First-principles data

compound	space group	case	theory	remark	result	observed
ordered K0.5Li0.5Ta0.5Nb0.5O3	R3	Sr atom occupying a K lattice site, substituted fraction x = 1/4	DFT-PBEsol	-	lattice parameter a 5.551 Å; lattice constant c 13.86 Å; mean distance between the dopant and its 12 nearest neighbours 2.749 Å; relative change in volume per atom -0.780 %	-
NiCoSi4	C2/m	-	DFT-PBEsol	-	lattice parameter a 12.51 Å; unit-cell parameter b 3.769 Å; lattice constant c 6.535 Å; mass per unit volume 5.036 g/cm^3; avg. NN distance r_NN 2.293 Å; interaxial angle β in the conventional cell 100.1 degrees	-
TiSe2 (titanium(IV) selenide)	-	free-standing 2D crystal	DFT-PBE	-	lattice parameter a 3.540 Å; geometric thickness (center to center of the outermost atoms) 3.099 Å	-
NiPdSi	P31m	Sn atom occupying a Si lattice site (next to 3 Ni and 6 Pd), substituted fraction x = 1/9	DFT (LDA)	-	lattice parameter a 6.094 Å; lattice constant c 3.448 Å; mean distance between the dopant and its 9 nearest neighbours 2.585 Å; relative change in volume per atom 2.748 %	-
NiMg3O4	Pm-3m	-	DFT-PBE	not the ground state	lattice parameter a 4.227 Å; mass per unit volume 4.301 g/cm^3; avg. NN distance r_NN 2.113 Å; average distance from Ni to its 6 nearest neighbors 2.113 Å	-
ordered BiSbSe1.5Te1.5	Cm	-	DFT-PBE	-	lattice parameter a 21.33 Å; unit-cell parameter b 4.254 Å; lattice constant c 7.352 Å; mass per unit volume 6.410 g/cm^3; avg. NN distance r_NN 2.908 Å; interaxial angle β in the conventional cell 95.68 degrees	-
zinc-blende indium monoarsenide	F-43m	-	DFT-PBE	-	lattice parameter a 6.189 Å	a = 6.058 Å (zincblende, ambient conditions)
γ-tin difluoride	-	-	DFT-PBEsol	-	lattice parameter a 5.051 Å; mass per unit volume 4.985 g/cm^3	SnF2 (monoclinic, C2/c): density = 4.875 g/cm³ (single crystal, 293 K, X-ray)